Formula; System; Theory; Remark; Adsorption energy of the reacted state relative to the gas-phase molecule (negative if exothermic) [eV]
NH2 adsorbed on F-terminated Si(100)-(2×1) with one F per dimer atom; coverage 0.85 per nm², reacted: its N on 2 Si, inserted into a surface bond, and in the surface 1 Si-Si bond opened; r2SCAN+rVV10; "not checked against measurements; electrons probably enter the slab's conduction band, so it's sensitive to the cell and method; other products may be lower"; -2.93
benzaldehyde adsorbed on amorphous SiO2 with 2.1 OSiMe3 and 2.1 OH per nm²; coverage 0.69 per nm², reacted: C8H9O (with CH3 from the surface, on Si); r2SCAN+rVV10; "not checked against measurements; one small patch, and a learned potential made the glass; the surface is metastable, as it has a lower form; other products may be lower"; -1.85
Hf(NEt2)4 adsorbed on hydroxylated monoclinic HfO2(-111), with 2.3 terminal OH and 2.3 bridging OH per nm²; coverage 0.57 per nm², reacted: HfC16H41N4 (with H from the surface, on O); rev-vdW-DF2//r2SCAN+rVV10; "not checked against measurements; other products may be lower"; -1.73
tBuNH2 adsorbed on hydroxylated anatase TiO2(001), with 4.7 terminal OH per nm²; coverage 0.78 per nm², reacted: C4H12N (with H from the surface, unbound); r2SCAN+rVV10; "not checked against measurements; the real surface's reconstruction is left out; other products may be lower"; -1.41
InCl3 adsorbed on bare Rh(111); coverage 1.01 per nm², reacted: split into InCl (on Rh) and 2 × Cl (on Rh), 2 In-Cl bonds opened; r2SCAN+rVV10; "this method missed its lab check; counts from the monomer, though the vapour can be largely dimers; other products may be lower"; -4.11